## Al2SnO5 in Cmcm, vanadium-on-Sn substitution, 1 in every 6 substituted
r²SCANh results
calculated HOMO-LUMO gap: 2.225 eV
net spin magnetic moment per cell: 1 Bohr magnetons
maximum local spin moment: 0.844 Bohr magnetons

## Ga7P2As4Sb in Cm, As(Ga)× center (site 2 of 7), simulation box of 42 atoms
DFT (LDA) results
calculated HOMO-LUMO gap: 0.000 eV

## ordered Ga0.875Al0.125As0.25Sb0.75 in Cm, V(As)× center (next to 4 Ga), simulation box of 32 atoms
DFT (r2SCAN) results
calculated HOMO-LUMO gap: 0.000 eV

## ordered In0.2Ga0.8As0.4Sb0.6 in I-4m2
vdW-DF3-opt1 results
calculated HOMO-LUMO gap: 0.000 eV

## scheelite-type barium molybdate in I4_1/a, Co(Mo) center, 1 in every 4 substituted
WC results
calculated HOMO-LUMO gap: 0.043 eV

## CsK4CuO2Se in P4/mmm, As(O) center, 1 in every 8 substituted
HSE06+SOC results
calculated HOMO-LUMO gap: 1.033 eV
net spin magnetic moment per cell: 0.999 Bohr magnetons
maximum local spin moment: 0.267 Bohr magnetons
largest orbital moment magnitude on any atom: 0.225 Bohr magnetons

## KMg2Cd2As3 in R-3m, V(As)× center (4-fold site), simulation box of 32 atoms
TASK results
remark: doubtful: the moment doesn't fit the electron count, so bands are partly filled on this k-mesh
calculated HOMO-LUMO gap: 0.000 eV

## CaMgTi2O6 in R3, V(Ca)× center, simulation box of 40 atoms
DD-RSH-CAM results
calculated HOMO-LUMO gap: 3.054 eV
net spin magnetic moment per cell: 2 Bohr magnetons
maximum local spin moment: 0.638 Bohr magnetons

## KNaWO2F4 in P4/nmm, neutral W-on-Na antisite, 36-atom cell
hybrid DFT (HSE06) results
calculated HOMO-LUMO gap: 0.880 eV
net spin magnetic moment per cell: 1 Bohr magnetons
maximum local spin moment: 0.867 Bohr magnetons

## delafossite silver aluminate in R-3m, Ru(Ag) center, 1 in every 7 substituted
hybrid DFT (HSE06) results
calculated HOMO-LUMO gap: 1.021 eV
net spin magnetic moment per cell: 3 Bohr magnetons

## Ga5Al3N4P4 in R3m, neutral Ga-on-Al antisite (next to 3 N and 1 P), 48-atom cell
TM results
calculated HOMO-LUMO gap: 0.000 eV

## ordered Si0.5Ge0.5 in R3m, V(Si)× center (site 8 of 8), simulation box of 48 atoms
DFT (r2SCAN) results
calculated HOMO-LUMO gap: 0.000 eV

## La2CoNiO6 in R-3
SOGGA results
remark: doubtful: the moment doesn't fit the electron count, so bands are partly filled on this k-mesh
calculated HOMO-LUMO gap: 0.000 eV

## Sr2PrSbO6 in P2_1/c
hybrid DFT (HSE06) results
calculated HOMO-LUMO gap: 3.455 eV
maximum local spin moment: 1.893 Bohr magnetons

## Ta2S, 2D sheet
HSE12s results
calculated HOMO-LUMO gap: 0.000 eV

## K2Cu3Se4O12 in P-1
HISS results
calculated HOMO-LUMO gap: 4.230 eV
maximum local spin moment: 0.816 Bohr magnetons

## Ga2S2Te in I4_1md, Ti(Ga) center, 1 in every 12 substituted
r²SCAN+D3(BJ) results
calculated HOMO-LUMO gap: 0.420 eV

## M'-type lutetium tantalate, Au(Ta) center, 1 in every 4 substituted
HSEsol results
calculated HOMO-LUMO gap: 3.085 eV

## V2SiO5 in I4_1/amd, Al(Si) center, 1 in every 4 substituted
hybrid DFT (HSE06) results
remark: doubtful: the k-points may have missed a band edge, or a crossing of bands
calculated HOMO-LUMO gap: 0.137 eV

## ordered Sn0.0625Ge0.75Si0.1875 in P3m1
DFT (r2SCAN) results
calculated HOMO-LUMO gap: 0.000 eV

## In7P2Sb5 in P1, Ge(Sb) center (site 5 of 5), 1 in every 10 substituted
TM results
calculated HOMO-LUMO gap: 0.000 eV

## rutile magnesium fluoride in P4_2/mnm, O(F) center, -1% (001) epitaxial strain, dopant fraction 1/16
HSE06@PBE results
calculated HOMO-LUMO gap: 4.310 eV
net spin magnetic moment per cell: 1 Bohr magnetons
maximum local spin moment: 0.510 Bohr magnetons

## AlSn5Ge8Te14 in Cm, distant pair
hybrid DFT (HSE06) results
calculated HOMO-LUMO gap: 0.000 eV

## RaCuB2O5 in C2
hybrid DFT (HSE06) results
calculated HOMO-LUMO gap: 3.859 eV
maximum local spin moment: 0.756 Bohr magnetons

## U2SiGeO7N in P1, distant pair
hybrid DFT (HSE06) results
calculated HOMO-LUMO gap: 1.214 eV
net spin magnetic moment per cell: 6 Bohr magnetons
maximum local spin moment: 1.543 Bohr magnetons

## ordered Mg0.5Cd0.5S0.5Te0.5 in I2_12_12_1, As(S) center, 1 in every 8 substituted
DD-r²SCANH results
calculated HOMO-LUMO gap: 1.335 eV
net spin magnetic moment per cell: 1 Bohr magnetons
maximum local spin moment: 0.455 Bohr magnetons

## CaMnF6 in R-3, neutral Mn interstitial, 32-atom cell
hybrid DFT (HSE06) results
calculated HOMO-LUMO gap: 0.249 eV
net spin magnetic moment per cell: 19 Bohr magnetons
maximum local spin moment: 4.108 Bohr magnetons

## GeCu2O4 in C2/c, Fe(Cu) center, 1 in every 8 substituted
MN15 results
calculated HOMO-LUMO gap: 3.131 eV
net spin magnetic moment per cell: 3 Bohr magnetons
maximum local spin moment: 3.685 Bohr magnetons

## ordered In0.875Al0.125P0.125As0.875 in Pmm2, In(As)× center (site 7 of 7), simulation box of 32 atoms
vdW-DF2 results
calculated HOMO-LUMO gap: 0.000 eV

## Ba2TlNbO6 in R-3, V(Ba)× center, simulation box of 40 atoms
DD-RSH-CAM results
calculated HOMO-LUMO gap: 0.000 eV
net spin magnetic moment per cell: 2 Bohr magnetons
maximum local spin moment: 0.148 Bohr magnetons

## PbCdSn2Te4 in P2/m, V(Pb)× center, simulation box of 32 atoms
hybrid DFT (HSE06) results
calculated HOMO-LUMO gap: 0.000 eV

## In2Te5 (diindium pentatelluride) in P1, C(In) center (site 2 of 2), 1 in every 8 substituted
SOGGA results
calculated HOMO-LUMO gap: 0.000 eV